With PBEsol, we obtain for As$_3$Be$_4$Cs [P4/mmm] a calculated E$_g$^dir of 0.632 eV.
With r²SCAN, we obtain for SSe$_3$Sn$_5$Te [R3m] (on the lattice of Ge5SSe3Te) a calculated bandgap of 0.00 eV.
With LDA+U, we obtain for Br$_4$Cu$_2$Fe [I$\bar{4}$2m] a largest on-site spin moment of 3.679 μB.
Calculations on CoMn$_2$Ni$_3$Sc$_2$ [Fmmm] with r²SCAN yield a wavenumber of the lowest-lying optical phonon at the Brillouin zone centre (negative if imaginary) of 83.37 cm^-1.